Within HSE06, a normal As-As bond with 2 extra F atoms near the Al2O3/In0.5Ga0.5As(001) interface with As termination (distance from interface 1 1.2 Å, within In0.5Ga0.5As, upper (001) face ending in As and adjoining Al2O3) (remark: one site in one model; the passivant doesn't stay bonded at the defect; includes a wider rearrangement of the stack; not checked against measurements) is found to have an Eb relative to 2 free F atoms (positive if bound), at fixed charge q = +2 of 9.51 eV and an Eb relative to 2 free F atoms (positive if bound), at fixed charge q = +1 of 8.79 eV.
Within RPBE//r²SCAN+rVV10, the etch step (*O)SiF3 + *Si-F → *O-*Si + SiF4(g) (SiF4 leaving, with a neighbour's F; once the site has reacted with 2 HF) on a-SiO2 with F at an areal density of 4.1 × 10¹⁴ cm⁻² (Si site with initial Si-F bond lengths of 1.56, 1.57 and 1.57 Å and Si-O of 1.60 Å, cleavage of the 1.60 Å bond, 1.45 nm² surface cell) (remark: r2SCAN+rVV10 missed its lab check on barriers; one patch of a glass that a learned potential made; one site of one small amorphous model; the surface is metastable, as it has a lower form) is found to have a reaction barrier height of 3.35 eV and an Ea,rev (from adsorbed products) of 1.37 eV.